Calculated properties

| Formula | Space group | System | Functional | Remark | Result |
|---|---|---|---|---|---|
| CuAu-I GaAlAs2 | - | Re_Ga center, ordered phase of the alloy | r2SCAN with HSE06 band edges | spin-orbit coupling matters here, and is left out; less sure for a partly filled d or f shell | E(+/0) - E_VBM 0.62 eV; E_CBM - E(+/0) 1.23 eV |
| Aurivillius-phase strontium bismuth tantalum oxide | Cmc2_1 | Ag_i center | G0W0 from r2SCAN + r2SCAN relaxation energies | a lower state may be missing; less sure for a partly filled d or f shell; a charge may not be stable; the host's gap is unsure; not converged with the cell's size; not checked against measurements | E(3+/2+) - E_VBM 1.06 eV; E(2+/+) - E_VBM 1.01 eV |
| gallium mononitride | - | Mn_Ga–O_N pair, ground-state structure at each charge state q | HSE06 | not checked against measurements | E(+/0) - E_VBM 1.09 eV; pressure coefficient of the (+1/0) charge transition level with respect to the valence band edge 13 meV/GPa; pressure dependence of the (+1/0) level depth below EC, d(EC − ET)/dP 25 meV/GPa |
| additional zinc atom in the amorphous SrTiO3 matrix | - | lowest-energy site per supercell, averaged over supercells | r2SCAN+rVV10 on r2SCAN geometries | not checked against measurements; a learned potential made the glass; a charge between them is left out, as it didn't stay on the guest | E(2+/0) - E_VBM 3.04 eV |
| calcium difluoride | Fm-3m | Re_Ca center | DD-RSH-CAM | spin-orbit coupling matters here, and is left out; less sure for a partly filled d or f shell; a charge may not be stable; an unsure finite-size correction; the host's gap may be too wide | E(4-/5-) - E_VBM 13.09 eV; E_CBM - E(4-/5-) 0.25 eV |
| single Ti-for-W substitution in a freestanding 2H-WS2 monolayer strained in plane to εxx = εyy = +2% | - | - | dielectric-dependent range-separated hybrid r2SCAN | a charge is only barely stable; such values missed their lab check | E(+/0) - E_VBM 0.05 eV; E_CBM - E(+/0) 2.37 eV; (+1/0) charge transition level relative to the vacuum level -6.27 eV |
| cadmium(II) telluride | - | B_Cd center | r2SCAN+rVV10 with HSE06 band edges + a hydrogenic model with r2SCAN's band mass | spin-orbit coupling matters here, and is left out; this method missed its lab check | E(+/0) - E_VBM 1.56 eV; E_CBM - E(+/0) 0.01 eV |
| wurtzite beryllium monoxide | - | Re_Be center | DD-RSH-CAM | spin-orbit coupling matters here, and is left out; less sure for a partly filled d or f shell; the carriers may be the host's own; a charge may not be stable; the host's gap may be too wide | E(4+/3+) - E_VBM 1.19 eV; E_CBM - E(4+/3+) 10.47 eV |